crystal  system  method  average nearest-neighbor distance ⟨dNN⟩ [Å]  distance between the top and bottom atomic planes of the slab [Å]  minimum distance between any two atoms [Å]
rock-salt titanium carbide  (110) surface, 4.6 Å thick layer  PBE  2.128  3.070  2.088